Computed values

| Formula | Symmetry | Case | Functional | ¹³C hyperfine tensor eigenvalue with the smallest absolute value [MHz] | Principal ¹³C hyperfine coupling constant of intermediate magnitude [MHz] | Largest-magnitude principal component of the carbon-13 HFC tensor [MHz] | Core polarisation term of the ¹³C isotropic HFCC [MHz] |
|---|---|---|---|---|---|---|---|
| 4H-silicon carbide | - | Mo(Si) center, 4H polytype, charge 0, spin 1, on the quasi-cubic site of Si, about C3v symmetry, nucleus: C with 3 Si at 1.87 Å and 1 Mo at 2.07 Å, 2.07 Å from the atom with the most spin | HSE06 | -14.0 | -14.0 | -14.9 | 0.82 |
| C (carbon) | Fd-3m | (Mg(C) + V(C)) complex, charge -3, spin 1/2, about Ci symmetry, nucleus: C with 4 C at 1.53 to 1.55 Å, 2.42 Å from the atom with the most spin, mean of 4 alike | HSE06 | 7.10 | 7.19 | 12.2 | -1.58 |